Simulation summary

We ran r²SCAN+rVV10 on cubic rocksalt (B1) AlN with lithium and silicon substituting 4.17% and 8.33% of the cations, respectively (fully relaxed, single Al$_{42}$Si$_4$Li$_2$N$_{48}$ SQS) and found that its effective coordination number of aluminum is 5.9, its mean Al bond length is 2.011 Å, its effective coordination number of lithium is 6.0, its mean Li bond length is 2.104 Å, its effective coordination number of silicon is 5.7 and its mean Si bond length is 1.913 Å.